Simulation summary

formula & space group & method & refractive index at long wavelengths & electronic permittivity & refractive index at 589 nm & birefringence at long wavelengths & birefringence at 589 nm & onset of direct absorption at 1 per μm [eV] \\
\hline
SrSiF & R-3m & r2SCAN shifted to the HSE06 gap & 2.74 & 7.52 & 3.71 & 0.301 & 0.316 & 2.06 \\